When an O atom (neighbours Zn at 1.96 Å (which has 3 O), Zn at 2.05 Å (4 O), In at 2.19 Å (5 O), In at 2.26 Å (5 O); 2.94 Å from the defect) at an O vacancy holding one H (charge 0; as H on metal; the missing O was bonded to 1 Ga and 3 Zn; nearest metals Zn at 1.5 Å, Zn at 1.9 Å, Zn at 2.3 Å, Ga at 2.5 Å and In at 3.6 Å) in amorphous In-Ga-Zn-O (In:Ga:Zn = 1:3:6) is calculated with DFT-r2SCAN (remark: not checked against measurements; a learned potential made the glass; it may ionize in a larger cell; this form is never the stable one in HSE06), the A_iso(¹⁷O) is -42.8 MHz, the ¹⁷O hyperfine tensor eigenvalue closest to zero is -35.0 MHz, the oxygen-17 principal hyperfine parameter A of intermediate magnitude is -35.2 MHz and the largest-magnitude principal value of the ¹⁷O hyperfine tensor is -58.2 MHz.